First-principles data

4H-carborundum, Ni at an interstitial site, total spin moment of 2 μB in the +2 charge state and 1 μB in the +1 charge state, with a metastable structure in the +1 charge state by HISS (remark: such values missed their lab check) → vertical PL energy, conduction band electron captured by the defect at q = +2 2.47 eV, E_abs for electron photoemission to the conduction band from q = +1 (vertical) 3.61 eV, vertical emission energy for radiative hole capture at charge state +1 0.07 eV, vertical optical ionization energy, hole to the valence band, initial charge state +2 1.21 eV
hafnium zirconate in Pc, Cu atom occupying a Hf lattice site, μ_tot(q = -2) = 1 μB, μ_tot(q = -3) = 0 μB by HISS (remark: the host also self-traps holes; such values missed their lab check) → vertical emission energy for radiative hole capture at charge state -3 3.38 eV, vertical optical ionization energy, hole to the valence band, initial charge state -2 5.76 eV
monoclinic hafnium(IV) oxide in P2_1/c, Sn atom occupying a Hf lattice site, μ_tot(q = -1) = 1 μB, μ_tot(q = -2) = 0 μB by r2SCAN meta-GGA (remark: one charge is never the lowest (negative U); the host also self-traps holes; such energies were too low in their lab check) → vertical emission energy for radiative hole capture at charge state -2 2.53 eV
β-trisilicon tetranitride in P6_3/m, Pt atom occupying a Si lattice site, μ_tot(q = +1) = 1 μB, μ_tot(q = 0) = 0 μB by r2SCAN meta-GGA (remark: such energies were too low in their lab check) → vertical PL energy, conduction band electron captured by the defect at q = +1 3.94 eV, vertical optical ionization energy, hole to the valence band, initial charge state +1 1.05 eV
elemental silicon, Ga-vacancy complex, μ_tot(q = 0) = 1 μB, μ_tot(q = -1) = 2 μB by HSE06 hybrid DFT (remark: the spin is unsure; such energies were too low in their lab check) → vertical PL energy, conduction band electron captured by the defect at q = 0 0.27 eV, E_abs for electron photoemission to the conduction band from q = -1 (vertical) 0.64 eV, vertical emission energy for radiative hole capture at charge state -1 0.49 eV, vertical optical ionization energy, hole to the valence band, initial charge state 0 0.87 eV
monoclinic gallium sesquioxide, O vacancy defect, O site with Ga coordination number 3 and average bond distance 1.91 Å, supercell moment 0 μB for charge +2, 1 μB for charge +1, metastable atomic arrangement for charge +2 by DD-r²SCAN (remark: one charge is never the lowest (negative U); the host also self-traps holes; such values missed their lab check) → vertical emission energy for radiative hole capture at charge state +1 1.90 eV
α-aluminum(III) oxide in R-3c, O vacancy defect, μ_tot(q = +1) = 1 μB, μ_tot(q = 0) = 0 μB by HSE06 hybrid DFT (remark: such energies were too low in their lab check) → vertical PL energy, conduction band electron captured by the defect at q = +1 2.43 eV, E_abs for electron photoemission to the conduction band from q = 0 (vertical) 5.74 eV, vertical emission energy for radiative hole capture at charge state 0 2.37 eV, vertical optical ionization energy, hole to the valence band, initial charge state +1 5.68 eV
germanium, substitutional Au dopant, μ_tot(q = +1) = 0 μB, μ_tot(q = 0) = 1 μB by r2SCAN meta-GGA (remark: the spin is unsure; depends on the cell's size; such energies were too low in their lab check) → vertical PL energy, conduction band electron captured by the defect at q = +1 0.36 eV, E_abs for electron photoemission to the conduction band from q = 0 (vertical) 0.42 eV, vertical optical ionization energy, hole to the valence band, initial charge state +1 0.09 eV